Simulation summary

KBaBN2 (space group Cmcm) by GGA-PBE → ρ_calc 3.71 g/cc, E_compound − E_competing phases 5 meV per atom, atomisation energy per atom 4.70 eV atom⁻¹
LaThAl₃ (space group No. 63) by r²SCAN → ρ_calc 5.79 g/cc, atomisation energy per atom 4.59 eV atom⁻¹
AcBO₃ (space group No. 11) by r²SCAN+rVV10 → ρ_calc 6.88 g/cc, E_compound − E_competing phases 21 meV per atom, atomisation energy per atom 7.13 eV atom⁻¹
ordered Cd₀.₂Zn₀.₈Cl₂ (space group No. 12) by r²SCAN+rVV10 → ρ_calc 3.41 g/cc, E_compound − E_competing phases 17 meV per atom, atomisation energy per atom 2.82 eV atom⁻¹
AlB2-type TiB2 (space group P6/mmm) by r²SCAN → ρ_calc 4.52 g/cc, atomisation energy per atom 6.80 eV atom⁻¹, density of states at the Fermi level 0.124 per eV per atom; vs experimental value: density 4.5 g/cm³ (pore-free), cohesive energy 445 kcal/mol (derived from formation enthalpy at 298 K)
KYb₃Si₅ (space group No. 63), ISPIN = 1 by r²SCAN+rVV10 → ρ_calc 5.82 g/cc, atomisation energy per atom 4.06 eV atom⁻¹, density of states at the Fermi level 0.591 per eV per atom
LaTh3CN3 (space group Pm-3m) by r²SCAN → ρ_calc 10.18 g/cc, E_compound − E_competing phases 20 meV per atom, atomisation energy per atom 6.85 eV atom⁻¹, density of states at the Fermi level 0.32 per eV per atom
PdPbGe₇As (space group No. 156) by r²SCAN+rVV10 → ρ_calc 6.52 g/cc, atomisation energy per atom 3.87 eV atom⁻¹, density of states at the Fermi level 0.125 per eV per atom
CsPbBiF₆ (space group No. 11) by r²SCAN → ρ_calc 6.42 g/cc, atomisation energy per atom 3.91 eV atom⁻¹
geikielite (MgTiO3) (space group R-3) by r²SCAN → ρ_calc 3.90 g/cc, E_compound − E_competing phases -20 meV per atom, atomisation energy per atom 6.22 eV atom⁻¹; vs experimental value: density 4 g/cm³
K₆CdO₄ (space group No. 186) by r²SCAN → ρ_calc 3.18 g/cc, E_compound − E_competing phases -28 meV per atom, atomisation energy per atom 2.86 eV atom⁻¹
Cs₂AgSbCl₆ (space group No. 166) by r²SCAN+rVV10 → ρ_calc 3.91 g/cc, E_compound − E_competing phases 13 meV per atom, atomisation energy per atom 3.11 eV atom⁻¹
Hf2N2ICl (space group P21/m) by r²SCAN+D4 → ρ_calc 6.74 g/cc, E_compound − E_competing phases 25 meV per atom
Ir₅Ga₄Sn (space group No. 107) by r²SCAN → ρ_calc 15.05 g/cc, atomisation energy per atom 5.38 eV atom⁻¹, density of states at the Fermi level 0.17 per eV per atom
Fe₈Hg₂Al₃B₈ (space group No. 71) by r²SCAN → ρ_calc 8.01 g/cc, atomisation energy per atom 4.88 eV atom⁻¹, density of states at the Fermi level 0.187 per eV per atom
RhTaF8 (space group P-1) by r²SCAN+rVV10 → ρ_calc 5.31 g/cc, atomisation energy per atom 4.93 eV atom⁻¹
KRu₂P₂ (space group No. 139) by r²SCAN+rVV10 → ρ_calc 5.12 g/cc, E_compound − E_competing phases -67 meV per atom, atomisation energy per atom 4.99 eV atom⁻¹, density of states at the Fermi level 0.43 per eV per atom
Nb₄ZnGe₃ (space group No. 140) by r²SCAN → ρ_calc 8.40 g/cc, atomisation energy per atom 5.25 eV atom⁻¹, density of states at the Fermi level 0.374 per eV per atom
Sr₂Mg(BO₃)₂ (space group No. 12) by r²SCAN → ρ_calc 4.23 g/cc, atomisation energy per atom 6.21 eV atom⁻¹
KLaSiS₄ (space group No. 4) by r²SCAN+rVV10 → ρ_calc 3.12 g/cc, E_compound − E_competing phases -41 meV per atom, atomisation energy per atom 4.89 eV atom⁻¹; vs experimental value: KLaSiS4 (monoclinic): density 3.127 g/cm³ (single crystal, from X-ray cell)
Rh₂BeSi (space group No. 225) by r²SCAN → ρ_calc 8.75 g/cc, E_compound − E_competing phases 6 meV per atom, atomisation energy per atom 5.69 eV atom⁻¹, density of states at the Fermi level 0.23 per eV per atom
perovskite SrHfS₃ by r²SCAN+rVV10 → ρ_calc 5.23 g/cc, E_compound − E_competing phases 12 meV per atom, atomisation energy per atom 5.68 eV atom⁻¹
PrAlO3 (space group R-3c) by r²SCAN → ρ_calc 6.69 g/cc, E_compound − E_competing phases -98 meV per atom
CrB-type ZrAl (space group Cmcm) by LDA → ρ_calc 5.23 g/cc, density of states at the Fermi level 0.69 per eV per atom; vs experimental value: density 5.022 g/cm³ (X-ray density)
alpha-Cs3Sb2Cl9 (space group P-3m1) by r²SCAN+rVV10 → ρ_calc 3.55 g/cc, E_compound − E_competing phases -17 meV per atom, atomisation energy per atom 3.13 eV atom⁻¹
NiAs-type PtBi (space group P63/mmc) by GGA-PBE → ρ_calc 14.18 g/cc, E_compound − E_competing phases -88 meV per atom, atomisation energy per atom 4.30 eV atom⁻¹, density of states at the Fermi level 0.48 per eV per atom
LaTeCl (space group No. 129) by r²SCAN → ρ_calc 5.80 g/cc, E_compound − E_competing phases -13 meV per atom, atomisation energy per atom 4.81 eV atom⁻¹
KLaTi₂O₆ (space group No. 63) by r²SCAN → ρ_calc 4.79 g/cc, E_compound − E_competing phases 44 meV per atom, atomisation energy per atom 6.43 eV atom⁻¹
K₂Au (space group No. 140) by GGA-PBE → ρ_calc 3.63 g/cc, E_compound − E_competing phases -16 meV per atom, atomisation energy per atom 1.80 eV atom⁻¹, density of states at the Fermi level 0.43 per eV per atom
ThRhGe (space group Pnma) by r²SCAN → ρ_calc 11.09 g/cc, E_compound − E_competing phases 44 meV per atom, atomisation energy per atom 6.04 eV atom⁻¹, density of states at the Fermi level 0.64 per eV per atom
Tl8Sm7InSe16 (space group P2/m), no spin by r²SCAN+rVV10 → ρ_calc 7.17 g/cc
NaMg₂Zr₂C (space group No. 164) by r²SCAN → ρ_calc 3.37 g/cc, E_compound − E_competing phases 37 meV per atom, atomisation energy per atom 4.25 eV atom⁻¹, density of states at the Fermi level 0.62 per eV per atom